Simulation summary

La:HfO2, monoclinic P21/c, with 12.5% of the cations replaced by La filling adjacent cation planes one by one perpendicular to the polar-phase a axis, and compensating vacancies on 3.12% of the O sites (unstrained Hf28La4O62 supercell) was studied in HSE06 on r2SCAN+rVV10 geometries (remark: not checked against measurements), where its highest occupied level relative to that of the polar Pca2_1 phase, aligned at the anions equals 0.03 eV and its E_CBM − E_CBM(polar Pca21 phase), aligned at the anions equals -0.26 eV. The reaction SiH2Cl* → SiH2* + Cl* (decomposition of an adsorbed fragment; the group's Cl moves to a surface Si atom that is three or more bonds from its site, and its Si atom bonds to a surface Si atom that is two bonds from its site) at the two atoms of one dimer (Si-SiH2Cl and Ge-Cl) on otherwise clean silicon (001)-(2×1) surface (2.36 nm² slab cell) was studied in transition-state theory on RPBE//r2SCAN+rVV10 (remark: r2SCAN+rVV10 missed its lab check on barriers; a state with two lone dangling bonds may have a lower, spin-polarized form; the reference surface relaxed to a lower form), where its common logarithm of the reaction rate constant over the barrier (s⁻¹) at T = 400 °C equals 6.4, its common logarithm of the reaction rate constant over the barrier (s⁻¹) at T = 600 °C equals 7.7, its common logarithm of the reaction rate constant over the barrier (s⁻¹) at T = 800 °C equals 8.4 and its common logarithm of the reaction rate constant over the barrier (s⁻¹) at T = 1000 °C equals 9.0. Within r²SCAN, vacancy-mediated migration of iridium in titanium trialuminide (space group No. 139) (Ir substituting for Al together with an Al vacancy as the initial state, whose lowest-energy solute-vacancy complex places Ir on an Ti site) (remark: not checked against measurements; activation energies built on it missed their lab check) is found to have an E_m in the (001) plane of 1.59 eV, an upper limit on the migration energy for diffusion in all three dimensions of 2.19 eV and a highest saddle-point energy for solute jumps, relative to the most stable solute–vacancy pair of 1.59 eV. near-interface O vacancy in GeO2/Ge(111) (within a-GeO2, 0.6 Å beyond interface 1, first shell of 2 Ge) was studied in TASK (remark: one site in one model; one charge is only metastable; not converged with the cell's size; the same calculation in HSE06 missed its lab check), where its energy of the +2/+1 charge transition level above the valence-band maximum of germanium equals -0.64 eV and its energy of the +2/0 charge transition level above the valence-band maximum of germanium equals -1.11 eV. Within ωB97M-V/SMD//B3LYP-D4, the transition state in the aqueous oxidation of the Si-B bond of SiH2(OH)-BH3⁻ (a cluster model of boron-doped silicon) by peracetic acid with HF (3 further explicit waters, etchant at 1 mol/L, its parts already together, one-step oxidation; at this point: Si-O forms, B-O forms, Si-B breaks and O-O breaks) is found to have a Wiberg bond order between the central Si and the leaving B of 0.89, an intrinsic atomic orbital partial charge on the central silicon atom of 0.97 e, an IAO partial charge of the leaving boron atom of -0.71 e and a WBI(Si–O, forming) of 0.16. Within RPBE on r2SCAN geometries, an In atom occupying an Ta site in amorphous Ta50N32O18 (avg. over sites) (remark: not checked against measurements; a learned potential made the glass; sites were chosen for an easy hop of the host's atom) is found to have an E_m (hop into adjacent Ta vacancy) of 0.98 eV. the homogeneous gas-phase protolytic reaction between TiH2I2 and H2 producing TiH3I and HI was studied in ωB97M-V//ωB97X-D3(BJ) (remark: this method missed its lab check on transition metals' reaction enthalpies), where its enthalpy of reaction at 298 K equals 172.7 kJ mol⁻¹, its ΔG_rxn (100 °C, 1 bar) equals 164.2 kJ mol⁻¹, its ΔG_rxn (200 °C, 1 bar) equals 161.8 kJ mol⁻¹, its ΔG_rxn (300 °C, 1 bar) equals 159.5 kJ mol⁻¹ and its ΔG_rxn (400 °C, 1 bar) equals 157.2 kJ mol⁻¹. A Si atom (bonded to 3 Si at 2.37 to 2.45 Å; 3.2 Å from the defect's centre; 0.8 Å into the Si from the interface) at an O vacancy with added F (charge -1; 2.1 Å into the amorphous Si4O5N2 from the interface) in a stack of Si(001)–Si4O5N2 interface was studied in HSE06 ΔSCF (remark: atoms' shifts narrowly missed their lab check; one small model of the interface; the frozen core made Si's shifts 12% too large in test molecules), where its Si 2p CLS vs. the average BE inside defect-free Si equals -1.32 eV. Within GGA-PBEsol, sphalerite-type AlN with 18.8% Be occupancy of the cation sites and a compensating vacancy fraction of 6.25% on the N sites (stress-free, Al39Be9N45 SQS supercell, one configuration) (remark: not checked against measurements) is found to have an a lattice parameter of 4.338 angstrom. A pair made of a substitutional fluorine impurity at the oxygen site and the hydrogen interstitial (F_O–H_i) in HZO (space group No. 7) (1Hf+2Zr-coordinated O site (mean 2.11 Å), net spin polarization 1 μB in the +1 charge state and 0 μB in the 0 charge state, +1 state taken in its metastable configuration) was studied in HSE (remark: one charge is never the lowest (negative U); the host also self-traps holes; such energies were too low in their lab check), where its photon energy of vertical emission on hole capture at charge 0, if radiative equals 0.38 eV and its vertical optical transition energy for hole ionization at q = +1 equals 3.84 eV. Rh on Ti's site in TiC (space group Fm-3m) was studied in optB86b-vdW on r2SCAN geometries (remark: not checked against measurements), where its heat of solution of rhodium (references: bulk Rh and bulk Ti) equals 3.74 eV. A substitutional rhodium impurity at the zinc site (Rh_Zn) in MgZn7Se8 (space group No. 216) (alloy with ordered site occupancy, 4b crystallographic site with 4 adjacent selenium atoms, 2.47 Å away on average) was studied in HSE, where its emission FWHM at room temperature for hole capture in charge state -1 equals 0.29 eV. gaseous SiMe2(CF3) (name: dimethyl(trifluoromethyl)silicon) was studied in G0W0@ωB97X-D3(BJ)//ωB97X-D3(BJ) (remark: not checked against measurements), where its binding energy of occupied level 1, counted from the highest, with levels of like energy grouped equals 8.7 eV, its binding energy of occupied level 2, counted from the highest, with levels of like energy grouped equals 11.8 eV, its binding energy of occupied level 3, counted from the highest, with levels of like energy grouped equals 12.0 eV, its binding energy of occupied level 4, counted from the highest, with levels of like energy grouped equals 14.6 eV, its binding energy of occupied level 5, counted from the highest, with levels of like energy grouped equals 14.6 eV and its binding energy of occupied level 6, counted from the highest, with levels of like energy grouped equals 14.7 eV. Within r2SCAN + transition-state theory, an O vacancy in amorphous In-Zn oxide (In:Zn = 1:3) (mean over samples) (remark: a learned potential made the glass; not checked against measurements) is found to have a log₁₀(D / cm² s⁻¹) at 100 °C for E_F = E_CBM, including trapping at q = 0 of -18.9, a log₁₀(D / cm² s⁻¹) at 200 °C for E_F = E_CBM, including trapping at q = 0 of -15.1, a log₁₀(D / cm² s⁻¹) at 300 °C for E_F = E_CBM, including trapping at q = 0 of -12.7 and a log₁₀(D / cm² s⁻¹) at 400 °C for E_F = E_CBM, including trapping at q = 0 of -11.1. An O atom (bonded to 2 In and 2 Zn; 2.86 Å from the defect) at an O vacancy (charge +2; the missing O was bonded to 3 In; nearest metals In at 2.2 Å, In at 2.4 Å, In at 2.7 Å, Zn at 2.9 Å and In at 3.4 Å) in a-InZnO (In:Zn = 5:1) was studied in LAK on r2SCAN geometries (remark: such values missed their lab check; a learned potential made the glass), where its NQCC C_Q for ¹⁷O equals -4.10 MHz. Vacancy-mediated migration of palladium in purple plague (space group No. 225) (substitutional on the Al site, paired with V_Al) was studied in optB86b-vdW on r2SCAN geometries (remark: the same calculation in r2SCAN missed its lab check), where its activation energy of diffusion at a fixed vacancy concentration equals 0.77 eV. the reaction O3* → O2* + O* on Ir(100) was studied in harmonic transition-state theory on RPBE//rev-vdW-DF2 (remark: it probably has a faster way to split; no saddle, as the path falls straight to the products; a reactant or product has no intact minimum), where its lg(k_rev/s⁻¹) at 300 °C, site-normalised, unit coverages equals -8.4. Vacancy-mediated migration of rhodium in vanadium aluminum carbide (space group No. 194) (substitutional on the Al site, paired with V_Al) was studied in RPBE on r2SCAN geometries (remark: the same calculation in r2SCAN missed its lab check), where its activation energy of diffusion at a fixed vacancy concentration equals 0.99 eV. A suspended (110)-oriented film, 0.36 nm in thickness, of Al2Sc (space group No. 227) (3-layer slab, Al-terminated on both sides) was studied in r²SCAN (remark: magnetic here, unlike the bulk, perhaps spuriously), where its largest atomic moment, m_max equals 0.26 μ_B, its minimum atomic magnetic moment m_min (negative when opposite to the largest moment) equals -0.08 μ_B and its net magnetic moment per 8-atom cell (sum of atomic moments) equals 0.49 μ_B. the ZrSSe-on-GaSe bilayer, AbbA CaB stacked, with the ZrSSe layer ordered Se-Zr-S upward (stacking listed bottom to top, anions in uppercase, layers strained to a common in-plane lattice constant) was studied in LDA (remark: not checked against measurements), where its total energy with respect to AbbA BcA stacking equals 21.18 meV per unit cell, its vertical distance between the nearest atomic planes of adjacent layers equals 3.046 angstrom, its potential step ΔV (upper minus lower vacuum) equals 70.9 mV, its rigid-layer shear mode frequency equals 12.4 cm-1 and its LB mode frequency (rigid-layer approximation) equals 30.2 cm-1. interstitial O near the interface of amorphous Al2O3 on amorphous In3GaZn2O8 (2.4 Å into the amorphous In3GaZn2O8 from interface 1, bonded to 2 Ga + 1 O at charge +2, bonded to 2 Ga + 1 Zn at charge -2) was studied in HSE (remark: one site in one model; a metastable level; the glass itself may hold the carrier; the defect moves or rebonds away from this site; its depth differs with its charge; this method missed its lab check), where its Fermi level above the amorphous In3GaZn2O8 VBM at which charge states 0 and -1 have equal formation energy equals 2.25 eV, its depth of the (0/-1) defect level below the conduction band edge of amorphous In3GaZn2O8 equals 0.02 eV, its Fermi level above the amorphous Al2O3 VBM at which charge states 0 and -1 have equal formation energy equals 2.09 eV and its depth of the (0/-1) defect level below the conduction band edge of amorphous Al2O3 equals 3.35 eV. Within HSE06 on r2SCAN geometries, a Zn atom (bonded to 4 O; 3.94 Å from the defect) at an O vacancy with one H 4.0 Å away (charge -1; as H on metal; the missing O was bonded to 2 In and 2 Zn; the metals nearest to the vacant site are Ga at 1.6 Å, In at 1.6 Å, Zn at 2.1 Å, Ga at 3.2 Å and Zn at 3.4 Å) in amorphous In-Ga-Zn oxide (In:Ga:Zn = 3:1:1) (remark: such values missed their lab check; a learned potential made the glass; it may ionize in a larger cell; metals trap two of the electrons, and in HSE06 such forms are almost never as stable as charge +1; the sign means little, as η is near 1) is found to have a C_Q(⁶⁷Zn) of -13.0 MHz. A Ga atom (bonded to 4 O; 3.35 Å from the defect) at an O vacancy with one H 4.0 Å away (charge -1; as H on metal; the missing O was bonded to 1 Ga and 2 Zn; the metals nearest to the vacant site are Zn at 1.4 Å, Zn at 1.7 Å, Ga at 2.1 Å, Ga at 3.1 Å and Zn at 3.2 Å) in a-GaZnO (Ga:Zn = 1:2) was studied in r²SCAN (remark: such values missed their lab check; a learned potential made the glass; metals trap two of the electrons, and in HSE06 such forms are almost never as stable as charge +1; the sign means little, as η is near 1), where its ⁷¹Ga NMR quadrupolar coupling parameter C_Q equals -15.8 MHz and its EFG asymmetry parameter η equals 0.93. V_O near the interface of amorphous SiO2 deposited on monolayer MoS2 (4.5 Å into the amorphous SiO2 from interface 1, total charge +1, reaction: Si-H-Si → Si-Si + H on a nearby anion) was studied in HSE06+D3(BJ) + transition-state theory with a kT/h prefactor (remark: one path at one site in one model; the products have a lower arrangement; not checked against measurements), where its common logarithm of the zero-point-corrected back-reaction rate in s⁻¹ at 125 °C equals -5.7 and its common logarithm of the zero-point-corrected back-reaction rate in s⁻¹ at 400 °C equals 2.1.